1. amorphous Si3N4 with 4.3 NH2 and 4.3 NH per nm², carrying the product of RuCpEt(CO)2 → RuC9H10O2* (with new covalent bonds), reaction Ru(C5H5)Et(CO)2* + H2 → RuHEt(CO)2* + CpH, 1.16 nm² surface unit cell, gas-phase pressure of 10 Pa: transition-state theory on ωB97M-V//r2SCAN+rVV10 (remark: not checked against measurements; its edge-sharing tetrahedra may be unusually reactive; one patch of a glass that a learned potential made; the reference surface relaxed to a lower form; the slab has a lower form) base-10 logarithm of the per-site net rate in s⁻¹ at 150 °C, assuming no competing reactions -21.5, base-10 logarithm of the per-site net rate in s⁻¹ at 250 °C, assuming no competing reactions -16.8, base-10 logarithm of the per-site net rate in s⁻¹ at 350 °C, assuming no competing reactions -13.6, base-10 logarithm of the per-site net rate in s⁻¹ at 450 °C, assuming no competing reactions -11.2